| Compound | Symmetry | System | Theory | Electronic DOS in a window of about ±0.4 eV centered on the Fermi energy [states/eV per atom] |
|---|---|---|---|---|
| hexagonal Nb₃S₄ | P6₃/m, #176 | point defect Pt_Nb, 1/12 substitution | TM | 0.396 |